Calculated properties

H_i in low-density a-InGaZnO4 (ρ = 4.75 g/cm³), N = 168 atoms, sample 3, E_F − E_CBM = 0, with respect to ½H2 by DD-PBE0 (remark: a learned potential made the glass; not checked against measurements; includes a lasting rearrangement of the glass) => ΔE_f of OH adjacent to two trapped electrons at its lowest-energy site (q = -1) -0.62 eV